vdW-DF-C09 predicts that Ti2VN3 (space group I4/mmm) has an average DOS within approximately ±0.4 eV of the Fermi level of 0.551 states/eV per atom.
SCAN gives substitutional P on the S site (site 3 of 4) in NbW3S8 (space group Pmm2) (1 out of 16) (remark: doubtful: it includes the strain energy of another functional's geometry) an energy of substitution of 1.9 eV.
PBEsol gives the (110) surface of ScZrGa2 (space group Pmmm) (4.8 Å film) a vacuum work function of 3.9 eV.
PBE predicts that PbSnSSe (space group R3m) (remark: doubtful: it includes the strain energy of another functional's geometry) has a formation enthalpy of -0.5 eV/atom.
LDA gives a neutral Sn-on-Ge antisite (site 4 of 4) in SnGe3S2Se2 (space group Pm) (32-atom cell, from the pure elements) (remark: doubtful: it includes the strain energy of another functional's geometry) an E_f of -0.5 eV.
LAK gives MgCdF4 (space group P4/mmm) a theoretical maximum bandgap in the neighbourhood of the Fermi energy of 4.760 eV and a theoretical occupied-unoccupied gap of 4.760 eV.
PBEsol gives the (100) surface of PdNiSi2 (space group Pmn21) (5.1 Å film) a mean nearest-neighbour distance of 2.279 angstrom, a slab thickness d between the centres of the outermost atoms of 3.410 angstrom and a minimum distance between any two atoms of 2.224 angstrom.
In experiments on Te (hexagonal, P3121), the work function is 4.95 eV. PBEsol gives the (001) surface of Te (space group Pm-3m) (12.8 Å film) a vacuum work function of 4.8 eV.
PBE predicts that a neutral Se-on-Mo antisite defect in WMoS3Se (space group P3m1) (24-atom cell, chemical potentials of the pure elements) (remark: doubtful: it includes the strain energy of another functional's geometry) has an E_f of 6.2 eV.
Measurements on Al0.40Ga0.60As (alloy, F-43m) find a band gap of 1.92 eV (film, 296 K, band-edge photoluminescence peak energy, composition by AES). r²SCAN predicts that substitutional Si on the Ga site (site 1 of 3) in Ga3Al2As5 (space group Cm) (1 out of 9) has a theoretical maximum bandgap in the neighbourhood of the Fermi energy of 0.908 eV and a theoretical occupied-unoccupied gap of 0.000 eV.
PBE0 predicts that a neutral Pb-on-Ti antisite defect in tetragonal perovskite lead titanate (periodic cell with 30 atoms) has a theoretical maximum bandgap in the neighbourhood of the Fermi energy of 3.531 eV and a theoretical occupied-unoccupied gap of 3.531 eV.
PET-OMAD-S (machine-learned potential) gives HfZrN2(010) surface (space group C2/m) (6.5 Å thick) a specific surface energy of 2.8 J m⁻².
r2SCAN0 predicts that a neutral O vacancy (next to 2 Zr) in Pb2ZrTiO6 (space group Pmm2) (30-atom cell) (remark: doubtful) has a theoretical maximum bandgap in the neighbourhood of the Fermi energy of 2.293 eV.
LDA predicts that substitutional Bi on the vanadium site in tetragonal rutile vanadium dioxide (dopant: Bi, 25%) has an average DOS within approximately ±0.4 eV of the Fermi level of 0.473 states/eV per atom, a spin polarization near the Fermi level of 65.82 %, a total magnetic moment per cell of 1.951 μB and a largest local magnetic moment (spin contribution) of 0.760 μB.
optB88-vdW predicts that an ultrathin sheet of α-tin selenide (3L) has a me* of 0.20 m₀.
r²SCAN gives a neutral Ga-on-Y antisite defect in YIn2GaO6 (space group R3) (periodic cell with 40 atoms) a theoretical maximum bandgap in the neighbourhood of the Fermi energy of 2.244 eV and a theoretical occupied-unoccupied gap of 2.244 eV.